According to r²SCAN, Cs2In3I2Br3 (C2/m) has a hole mass (harmonic mean over directions) of 0.897 m_e.
According to r²SCAN, Ba3CaSn2O9 (P-3m1) (-1% (10-10) biaxial strain) has a density of states within about 0.4 eV of the Fermi level of 0.823 states/eV per atom, an energy relative to the unstrained cell of 2.054 meV/atom and a mean in-plane stress, positive in tension of -1.930 GPa.
At the TM level, MgHg3S4 (R3m) (+1% uniaxial strain along [1-100]) shows an energy relative to the unstrained cell of 0.261 meV/atom and a uniaxial stress, positive in tension of 0.343 GPa.
According to r²SCAN, Sc2ZrNiCu2Al3 (Amm2) (+1.5% (100) biaxial strain) has a longest distance from Sc to its first shell of neighbours of 3.029 Å and a strain normal to the (100) plane of -2.515 %.
According to r2SCAN+D3(BJ), dimorphite (As4S3) (Pnma) (+0.5% biaxial strain in the (001) plane) has a computed smallest direct gap of 2.171 eV.
According to PBEsol+DMFT, SnPdTe3Se (P3m1) (+0.75% (0001) biaxial strain) has a largest lasting moment of a d shell in the paramagnet of 0.020 μB, a largest instantaneous moment of a d shell of 0.866 μB and a mass enhancement of the quasiparticles of 1.010.
According to PBEsol, CdZn3S3Se (P3m1) has an elastic Debye temperature of 287.1 K.
At the LDA+SOC level, CoCuAs (F-43m) shows a density of states within about 0.2 eV of the Fermi level of 0.885 states/eV per atom.